At the r2SCAN+U level, monoclinic BiMnWO6 (space group Cc, no. 9) shows a VB effective density of states at 300 K of 4.5e+20 cm⁻³, an energy separation to the next valence band of the same spin of 0.00 eV and a magnitude of the VBM offset between spin channels of 0.32 eV.

According to DFT (r2SCAN), tetragonal ZrFe4Ge6 (space group I-42m, no. 121) (remark: metallic, and in good metals electrons carry most of the heat) has a ratio of bulk to shear moduli (K/G) of 1.36, a longitudinal elastic wave velocity (vl) of 5.60 km/s, a transverse speed of sound of 3.41 km/s, a mean sound speed of 3.76 km/s, a ΘD of 457 K and a minimal lattice thermal conductivity (k_min) of 1.1 W m-1 K-1.

According to DFT (r2SCAN), tetragonal BaMg4Si3 (space group P4/mmm, no. 123) has an ε2^inter(0.5 eV) of 2.4, an ε2^inter(0.75 eV) of 1.6, an ε2^inter(1 eV) of 2.0, an ε2^inter(1.25 eV) of 5.9, an ε2^inter(1.5 eV) of 9.3 and an ε2^inter(2 eV) of 17.

At the DFT (r2SCAN) level, tetragonal La2MnRh3As4 (space group P-4m2, no. 115) (remark: metallic, and in good metals electrons carry most of the heat) shows a ratio of bulk to shear moduli (K/G) of 2.90, a longitudinal elastic wave velocity (vl) of 4.64 km/s, a transverse speed of sound of 2.26 km/s, a mean sound speed of 2.53 km/s, a ΘD of 283 K and a minimal lattice thermal conductivity (k_min) of 0.72 W m-1 K-1.

According to r2SCAN+U, tetragonal SrMn2V2O8 (space group I41cd, no. 110) has a ratio of bulk to shear moduli (K/G) of 2.12, a longitudinal elastic wave velocity (vl) of 5.61 km/s, a transverse speed of sound of 3.02 km/s, a mean sound speed of 3.37 km/s, a ΘD of 428 K and a minimal lattice thermal conductivity (k_min) of 1.2 W m-1 K-1.

At the DFT (r2SCAN) level, tetragonal Y2RuGa4Ge2 (space group I4/mmm, no. 139) shows an average interband dielectric loss factor ε″ over the 800–2500 nm band of 27.

At the DFT (r2SCAN) level, FePt2 (space group I4/mmm) shows an average Bader volume of Fe of 9.6 Å^3 and an average Bader volume of Pt of 16.7 Å^3.

According to DFT (r2SCAN), tetragonal RbAg2F6 (space group P4/mmm, no. 123) has an enthalpy of formation of -1.7 eV atom⁻¹.

At the DFT (r2SCAN) level, tetragonal Ca4La2As3O2 (space group I4/mmm, no. 139) shows a closest Ca–O contact distance of 2.33 Å, a closest La–O contact distance of 2.38 Å, a closest Ca–As contact distance of 2.99 Å and a closest La–As contact distance of 3.19 Å.

According to r2SCAN+rVV10, tetragonal EuBi2 (space group I41/amd, no. 141) has a D(EF) of 0.47 per eV per atom.

According to r2SCAN+rVV10, orthorhombic K3Pu2Cl8 (space group Cmmm, no. 65) has an atomic volume of 27 Å³ per atom.

According to r2SCAN+rVV10, KTl3In2Br6 (space group C2/m) has a CBM effective mass of 0.39 m_e.

According to DFT (r2SCAN), tetragonal RuZn8 (space group I4/mmm, no. 139) has an enthalpy of formation of 0.0 eV atom⁻¹.

At the DFT (r2SCAN) level, the 119Sn Mössbauer spectrum of BaSn2O3 (space group Cmcm) shows a Sn IS vs. CaSnO3 or SnO2 of 2.27 mm/s, an electric quadrupole splitting at the tin nucleus of 2.20 mm/s, an electric field gradient (EFG) Vzz at tin nuclei of -25.8 ×10²¹ V/m² and an electric field gradient asymmetry η at the tin nucleus of 0.43.

At the DFT (r2SCAN) level, tetragonal Sc2Hf2BiSb (space group I4mm, no. 107) shows a Bi quadrupolar coupling magnitude of 56.5 MHz, a frequency of the uppermost Bi NQR line of 9.42 MHz, an electric field gradient (EFG) Vzz at antimony nuclei of -1.32 ×10²¹ V/m², an electric field gradient asymmetry η at the antimony nucleus of 0.00, a Sb quadrupolar coupling magnitude of 17.4 MHz and a frequency of the uppermost Sb NQR line of 5.21 MHz.

According to DFT (r2SCAN), the Mössbauer hyperfine parameters of 119Sn in monoclinic Ca2SnVO6 (space group P21/c, no. 14) has a Sn IS vs. CaSnO3 or SnO2 of 0.12 mm/s, an electric quadrupole splitting at the tin nucleus of -0.69 mm/s, an electric field gradient (EFG) Vzz at tin nuclei of 8.16 ×10²¹ V/m² and an electric field gradient asymmetry η at the tin nucleus of 0.33.

At the DFT (r2SCAN) level, Ca2PdScO6 (space group P21/c) shows a relative change in magnetic moment per unit volumetric strain, (dM/M)/(dV/V) of 0.13 and an inverse volume compressibility of 162 GPa.

At the DFT (r2SCAN) level, monoclinic Ca2Pd2Au (space group C2/c, no. 15) shows a Pd quadrupolar coupling magnitude of 204 MHz and a frequency of the uppermost Pd NQR line of 57.6 MHz.

According to DFT (r2SCAN), tetragonal ScCu2Zn2 (space group I4/mmm, no. 139) has an optical dielectric constant (real part, 633 nm) of -11 and an imaginary part of the dielectric function at 633 nm of 8.3.

According to DFT (r2SCAN), orthorhombic SrCu2In4 (space group Pnma, no. 62) has an electric field gradient (EFG) Vzz at strontium nuclei of 2.66 ×10²¹ V/m², an electric field gradient asymmetry η at the strontium nucleus of 0.88, a Sr quadrupolar coupling magnitude of 19.6 MHz and a frequency of the uppermost Sr NQR line of 3.06 MHz.

According to DFT (r2SCAN), SrPd2SnSb (space group P4/nmm) has an electric field gradient (EFG) Vzz at strontium nuclei of 1.36 ×10²¹ V/m², an electric field gradient asymmetry η at the strontium nucleus of 0.00, a Sr quadrupolar coupling magnitude of 10.0 MHz, a frequency of the uppermost Sr NQR line of 1.67 MHz, an electric field gradient (EFG) Vzz at tin nuclei of -12.0 ×10²¹ V/m² and an electric field gradient asymmetry η at the tin nucleus of 0.00.

At the r2SCAN+rVV10 level, tetragonal CsMnBi (space group P4/nmm, no. 129) shows an elastic modulus c11 of 47.0 GPa, an elastic modulus c12 of 4.3 GPa, an elastic modulus c13 of 13.2 GPa, an elastic modulus c33 of 28.5 GPa, an elastic modulus c44 of 6.8 GPa and an elastic modulus c66 of 20.8 GPa.

According to r2SCAN+rVV10, Ba3Ag3InTe6 (space group Cmc21) has an avg. Bader charge (Ag) of 0.09 e, an avg. Bader charge (Ba) of 1.41 e, an avg. Bader charge (In) of 0.81 e and an avg. Bader charge (Te) of -0.88 e.

According to DFT (r2SCAN), monoclinic Ca2Pd6Sn (space group C2/m, no. 12) has an unscreened intraband plasma energy of 3.55 eV, a lowest unscreened intraband plasma energy over electric-field directions of 3.25 eV, a −Re(ε)/Im(ε) at a wavelength of 633 nm of 0.35, a solar absorptance αs (opaque) of 38 %, a VLT (10 nm film) of 29 % and a hyperbolic spectral bandwidth Δ(ħω) of 0.00 eV.